Formula & Space group & Theory & Principal component of the electric field gradient at the zinc site [×10²¹ V/m²] & Asymmetry parameter of the electric field gradient at Zn & Modulus of the zinc nuclear quadrupole coupling e²Qq/h [MHz] & Highest pure quadrupole resonance frequency of zinc [MHz] & Principal component of the electric field gradient at the tin site [×10²¹ V/m²] & Asymmetry parameter of the electric field gradient at Sn \\
\hline
ZnSnAsP & Cc & r2SCAN & -1.67 & 0.80 & 4.93 & 1.35 & 0.47 & 0.30 \\